DFT results

CuGaI4 (I-4, No. 82), v_{Ga}^{×}, 30 atoms per supercell / PBEsol+D3(BJ) / total spin magnetic moment of the cell: 1 μ_B / maximum local spin moment: 0.203 μ_B